## Sb6Se2Te7 (Cm)
rVV10 results
volume per atom: 32.8 Å3/atom